crystal  method  remark  I-Si distance in the transition state (breaking bond) [Å]  net Bader charge on the adsorbate in the transition state [e]  zero-point correction to the forward barrier [eV]
iodine loss from adsorbed SiI2 (SiI2* → SiI* + I*) on the Mo/Si-terminated (110) slab of tetragonal MoSi2  rev-vdW-DF2  the saddle has no imaginary mode on a rigid slab  3.06  -0.38  0.00